r2SCAN meta-GGA gives MoP on H-terminated diamond(001) an interface energy E$_{int}$ of 1.98 J/m².
r2SCAN meta-GGA predicts that Si (110) contacted by NiSi$_{2}$, with segregated P has an interface energy E$_{int}$ of 0.77 J/m².
r2SCAN meta-GGA predicts that BAs (001) contacted by La has an interface energy E$_{int}$ of -2.41 J/m².
r2SCAN meta-GGA predicts that InGaP$_{2}$ (110) contacted by NbSn$_{2}$ has an interface energy E$_{int}$ of 0.87 J/m².
r2SCAN meta-GGA gives AlGaAs$_{2}$ (001) contacted by ScSi an interface energy E$_{int}$ of 0.23 J/m².
r2SCAN meta-GGA predicts that Ge (110) contacted by AgZn has an interface energy E$_{int}$ of 0.79 J/m².
r2SCAN meta-GGA gives diamond (100) contacted by Au$_{2}$Bi an interface energy E$_{int}$ of 4.73 J/m².
r2SCAN meta-GGA gives Si (111) contacted by Ta$_{2}$Si, with segregated Hf an interface energy E$_{int}$ of 0.96 J/m².